* Ti5WRu4 intermetallic (P4/mmm, no. 123), (1 0 1) facet, 9.0-Å-thick slab: optB88-vdW average DOS within approximately ±0.2 eV of the Fermi level 0.667 states/eV per atom